## VCr14S20 in No. 12
r²SCAN results
magnetic moment per atom: 0.0 Bohr magnetons per atom

## PaMnCa2O6 in No. 14
r²SCAN+U results
convex hull distance ΔE_hull: 61 meV atom⁻¹
volumetric mass density: 5.77 g/cc
energy of formation including the spin-orbit interaction: -3.265 eV/atom

## La5Mg4Ga in P4/mmm
r²SCAN results
plasma frequency: 2.38 eV
root-mean-square Fermi velocity: 2.92 ×10⁵ m/s
λ × ρ0: 28.5 ×10⁻¹⁶ Ω m²
minimum plasma energy ħω_p: 1.43 eV
maximum plasma energy ħω_p: 2.73 eV
best-axis ρλ: 22.1 ×10⁻¹⁶ Ω m²

## ScCoRhIn in F-43m
r²SCAN results
volume dependence of the magnetic moment, ∂ln m/∂ln V: 1.90
bulk modulus −V(∂P/∂V): 131 GPa

## Sr4SbPBr2 in P2/m
r²SCAN+rVV10 results
hole effective mass along b: 0.34 m_0
effective mass of holes at an angle of 9° to [101]: 4.3 m_0
effective mass of holes at an angle of 7° to [10−1]: 19 m_0

## CuSbS2 in P-1
HSE results
calculated band gap: 1.2 eV
measured: CuSbS2 (Pnma): optical gap 1.5 eV (surface oxidised to antimony oxide, optical measurements)

## BiPd2Sc5 in No. 140
r²SCAN results
cell volume per atom: 22 Å^3/atom

## Hf3Zn2Ga2 in Immm
r²SCAN results
ε″ (interband, 3 eV): 12
ε″ (interband, 5 eV): 15

## Sn2Ru3Sc3Si in No. 189
r²SCAN results
calculated band gap with SOC: 0.00 eV

## SnF3 in No. 15
r²SCAN results
me* (⊥ ab): 0.92 m_0
effective mass of electrons along the crystallographic a axis: 0.98 m_0
electron effective mass along b: 0.98 m_0

## VNi3Al2 in P4/mmm
r²SCAN results
main component Vzz of the EFG tensor at V: 0.23 ×10²¹ V/m²
V quadrupolar asymmetry parameter ηQ: 0.00
V quadrupolar coupling magnitude: 0.288 MHz
highest V NQR frequency: 0.062 MHz
main component Vzz of the EFG tensor at Al: -0.02 ×10²¹ V/m²

## C9H3N3 in No. 4
r²SCAN+rVV10 results
Bader volume averaged over C sites: 10.1 Å^3
Bader volume averaged over H sites: 5.3 Å^3
Bader volume averaged over N sites: 23.4 Å^3

## Zn2Rh in No. 62
r²SCAN results
ε″ (interband, 0.5 eV): 49
ε″ (interband, 0.75 eV): 31
ε″ (interband, 1 eV): 20
ε″ (interband, 1.25 eV): 21
ε″ (interband, 1.5 eV): 24
ε″ (interband, 2 eV): 20

## Rh2HgS4 in No. 227
r²SCAN results
DOS effective mass md* of the conduction band: 1.1 m_0
effective density of states for electrons at T = 300 K: 3.1e+19 per cm³
ΔE to next CB: 0.07 eV
mh: 1.8 m_0
hole density-of-states effective mass: 8.5 m_0
NV (300 K): 6.2e+20 per cm³

## Ta3P6TeO24 in No. 146
r²SCAN shifted to the HSE06 gap results
calculated onset energy in excess of the band gap Eg: 0.01 eV
optical absorption edge at 10 μm⁻¹ (direct transitions only): 0.99 eV
direct contribution to the absorption coefficient at 589 nm: 0.00 per μm
ideal solar conversion efficiency of a 0.5 micron thick PV cell without phonon-assisted absorption: 19.3 %

## Pt3SrGe in No. 63
r²SCAN results
reflectance at 450 nm: 52 %
reflectance at 550 nm: 52 %
reflectance at 633 nm: 55 %
reflectance at 650 nm: 56 %

## LaPd2Si in Cmcm
r²SCAN results
3p-projected electron count per Si site in the occupied bands: 2.8
band center ε_3p − EF of occupied Si states: -3.48 eV

## ZnRuLa in No. 189
r²SCAN results
ρλ along the worst axis: 30.8 ×10⁻¹⁶ Ω m²

## CsBeUS4 in P21/m
r²SCAN+rVV10 results
closest Be–S contact distance: 2.08 Å
closest U–S contact distance: 2.57 Å
closest Cs–S contact distance: 3.37 Å

## Sn4Ag4La3 in No. 71
r²SCAN results
real part of the dielectric function at 633 nm: 6.7
imaginary part of the relative permittivity at 633 nm: 20

## Pt12FeMg3 in No. 123
r²SCAN results
shear modulus G: 88.3 GPa
Young's modulus: 233 GPa
Poisson coefficient: 0.32
volumetric mass density: 17.1 g/cc
bulk modulus −V(∂P/∂V): 215 GPa
universal elastic anisotropy (AU): 0.46

## GaCu4P10 in No. 160
r²SCAN results
ρλ along the worst axis: 41.5 ×10⁻¹⁶ Ω m²

## Ni5Pt4Au in P4/mmm
r²SCAN results
3d-projected electron count per Ni site in the occupied bands: 8.7
band center ε_3d − EF of occupied Ni states: -1.94 eV
5d-projected electron count per Pt site in the occupied bands: 9.0
band center ε_5d − EF of occupied Pt states: -3.72 eV
5d-projected electron count per Au site in the occupied bands: 9.7
band center ε_5d − EF of occupied Au states: -4.92 eV

## CrNiPd3 in C2/c
r²SCAN results
Bader volume averaged over Cr sites: 10.5 Å^3
Bader volume averaged over Ni sites: 11.7 Å^3
Bader volume averaged over Pd sites: 16.0 Å^3

## SrPt2Au3 in P6/mmm
r²SCAN results
reflectance at 450 nm: 50 %
reflectance at 550 nm: 52 %
reflectance at 633 nm: 55 %
reflectance at 650 nm: 57 %

## Y3Fe7Ga2 in R-3m
r²SCAN results
μ0M: 0.82 T
spin polarisation at the Fermi level: -31 %

## VAgS2 in No. 194
r²SCAN results
formation energy per atom: -0.8 eV/atom

## CdPb2O2ICl in No. 8
r²SCAN shifted to the HSE06 gap+SOC results
index of refraction at 589 nm for light polarized 47° from the c-axis: 2.34
refractive index nb at 589 nm: 2.46
refractive index for 589 nm light polarised at an angle of 13° to the a-axis: 2.51

## BaAg6Sb2 in P4/mmm
r²SCAN results
ε″ (interband, 0.5 eV): 22
ε″ (interband, 0.75 eV): 33
ε″ (interband, 1 eV): 25
ε″ (interband, 1.25 eV): 18
ε″ (interband, 1.5 eV): 17
ε″ (interband, 2 eV): 8.8

## Mo2P4O15 in No. 14
r²SCAN+U shifted to the HSE06 gap results
optical absorption edge at 1 μm⁻¹ (direct transitions only): 3.38 eV
calculated onset energy in excess of the band gap Eg: 0.00 eV
optical absorption edge at 10 μm⁻¹ (direct transitions only): 4.87 eV
direct contribution to the absorption coefficient at 589 nm: 0.00 per μm
ideal solar conversion efficiency of a 0.5 micron thick PV cell without phonon-assisted absorption: 0.8 %

## Cu2AlSe2S in Cc
r²SCAN results
formation energy per atom: -0.6 eV/atom

## Y4Te3Se4 in No. 12
r²SCAN+rVV10 results
electron effective mass along [10−1]: 0.24 m_0
electron effective mass along b: 2.7 m_0
electron effective mass along [101]: 4.1 m_0